Computed values

SnO (stannous oxide) (space group Cmce) (initial structure: Cmce, variant 1) was studied in r2SCAN+rVV10, where its E_form equals -1.30 eV per atom. Measurements on SnO (P4/nmm) find a formation enthalpy of -285.8 kJ/mol, or -1.481 eV/atom (298 K).
CaCO3 (space group Pnma) was studied in r²SCAN (remark: doubtful), where its harmonic average of the effective mass of holes over crystal directions equals 2.769 mₑ.
manganese rhodium oxide (MnRh2O4) (space group Fd-3m) was studied in SevenNet-l3i5 (machine-learned potential), where its average volume per atom equals 12.0 Å3/atom.
Within PBEsol, a 2D slab of Nb2CO2 is found to have an E_vac − EF of 5.73 eV.
CdAs2 (cadmium diarsenide) (space group I4_122) (ε_biax = +3% in the (001) plane) was studied in PBEsol, where its elastic strain energy equals 7.991 meV/atom and its ⟨σ∥⟩ (tension positive) equals 1.753 GPa.
Within PBE, gallium aluminum oxide (GaAlO3) (space group R-3) is found to have an average volume per atom of 9.5 Å3/atom.
Within PBEsol, a 2D slab of SnSb2Te4 (uniaxial ΔL/L0 = +1.5% along the in-plane direction orthogonal to a shortest lattice vector) is found to have a nearest-neighbor distance averaged over all atoms of 3.041 Å, a thickness t measured between outermost atomic centres of 10.95 Å, a smallest first-neighbour distance of tellurium of 2.982 Å, a longest Te–neighbour distance in the first coordination sphere of 3.163 Å and an in-plane lateral strain of -0.356 %.
SnSSe (space group P6_3mc) was studied in vdW-DF-cx, where its calculated smallest valence-to-conduction band gap at the same k-point equals 0.807 eV.
Within rev-vdW-DF2, ordered W0.75Mo0.25S0.5Se1.5 (space group P3m1) is found to have an E_form of -0.67 eV per atom.
Within LDA, the Ca-Al compound CaAl2 (space group I4/mmm) (remark: without LO-TO splitting) is found to have a highest phonon wavenumber at q = 0 (without LO–TO splitting) of 273 1/cm.
the V-Al compound VAl5 (space group R-3c) ((0001)-plane biaxial strain: +2%, cell clamped out of plane) was studied in PBE, where its density of states within about 0.4 eV of the Fermi energy equals 0.389 states/eV per atom, its elastic strain energy equals 8.283 meV/atom and its ⟨σ∥⟩ (tension positive) equals 4.079 GPa.
Within PBEsol, BaAl2B2O7 (space group R32) (-1.5% biaxial strain in the (0001) plane) is found to have an average volume per atom of 14.7 Å3/atom.
the Ag-Pd-Sn compound Ag2PdSn (space group Pm) (-2% [001] uniaxial strain) was studied in PBEsol, where its average volume per atom equals 17.1 Å3/atom.
Ga2Al2N3Sb (space group P3m1) was studied in PET-OMat-S (machine-learned potential), where its elastic stiffness c44 equals 19.76 GPa.
the Co-Ni-Al compound CoNiAl2 (space group P4/mmm) ((100)-plane biaxial strain: +2.4%, cell clamped out of plane) was studied in PBEsol, where its density of states within about 0.2 eV of the Fermi energy equals 0.583 states/eV per atom, its average vF equals 3.799 10⁵ m/s, its elastic strain energy equals 15.06 meV/atom and its ⟨σ∥⟩ (tension positive) equals 8.437 GPa.
ordered PbZr0.5Ti0.5O3 (space group P4/mmm) was studied in PBE, where its calculated smallest valence-to-conduction band gap at the same k-point equals 1.574 eV.